[r2SCAN + spin-orbit coupling] C9H11AlO2Se (P-1, triclinic): VB spin splitting = 0.00 meV, valence-band spin-splitting strength αv = 0.00 eV Å, spin splitting ΔCB = 0.00 meV, spin-splitting strength α in the conduction band = 0.00 eV Å
[r2SCAN + spin-orbit coupling] LiInP2Se6 (C2, monoclinic): VB spin splitting = 10 meV, spin splitting ΔCB = 0.00 meV, spin-splitting strength α in the conduction band = 0.15 eV Å
[r2SCAN + spin-orbit coupling] Rb2AgAu3I8 (C2/c, monoclinic): VB spin splitting = 0.00 meV, valence-band spin-splitting strength αv = 0.00 eV Å, spin splitting ΔCB = 0.00 meV, spin-splitting strength α in the conduction band = 0.00 eV Å
[r2SCAN + spin-orbit coupling] C16H12ClFN2 (P-1, triclinic): VB spin splitting = 0.00 meV, valence-band spin-splitting strength αv = 0.00 eV Å, spin splitting ΔCB = 0.00 meV, spin-splitting strength α in the conduction band = 0.00 eV Å
[r2SCAN + spin-orbit coupling] hafnium pyrophosphate (P2_1/c, monoclinic): VB spin splitting = 0.00 meV, valence-band spin-splitting strength αv = 0.00 eV Å, spin splitting ΔCB = 0.00 meV, spin-splitting strength α in the conduction band = 0.00 eV Å
[r2SCAN + spin-orbit coupling] C14H13N3O4S (P-1, triclinic): VB spin splitting = 0.00 meV, valence-band spin-splitting strength αv = 0.00 eV Å, spin splitting ΔCB = 0.00 meV, spin-splitting strength α in the conduction band = 0.00 eV Å
[r2SCAN + spin-orbit coupling] KAgHfSeS2 (P2_1/m, monoclinic): VB spin splitting = 0.00 meV, valence-band spin-splitting strength αv = 0.00 eV Å, spin splitting ΔCB = 0.00 meV, spin-splitting strength α in the conduction band = 0.00 eV Å
[r2SCAN + spin-orbit coupling] Li2AgPaS4 (P2/m, monoclinic): VB spin splitting = 0.00 meV, valence-band spin-splitting strength αv = 0.00 eV Å, spin splitting ΔCB = 0.00 meV, spin-splitting strength α in the conduction band = 0.00 eV Å
[r2SCAN + spin-orbit coupling] CaCrO4 (I41/a): VB spin splitting = 0.00 meV, valence-band spin-splitting strength αv = 0.00 eV Å, spin splitting ΔCB = 0.00 meV, spin-splitting strength α in the conduction band = 0.00 eV Å
[r2SCAN + spin-orbit coupling] AcIClF (R3m, rhombohedral): VB spin splitting = 0.00 meV, spin splitting ΔCB = 0.00 meV
[r2SCAN + spin-orbit coupling] KHfSe2F (P21/m): VB spin splitting = 0.00 meV, valence-band spin-splitting strength αv = 0.00 eV Å, spin splitting ΔCB = 0.00 meV, spin-splitting strength α in the conduction band = 0.00 eV Å
[r2SCAN + spin-orbit coupling] BaAgP (Cmcm): VB spin splitting = 0.00 meV, valence-band spin-splitting strength αv = 0.00 eV Å, spin splitting ΔCB = 0.00 meV, spin-splitting strength α in the conduction band = 0.00 eV Å